{"compound": "Sc3Au2Al2Zn2", "space_group": "No. 8", "method": "DFT-PBEsol", "remark": "doubtful: the cell and its end members may not have kept one structure", "mixing energy relative to Sc3Au2Zn4 and Sc3Au2Al4 in the C2/m structure [meV atom⁻¹]": -7.028}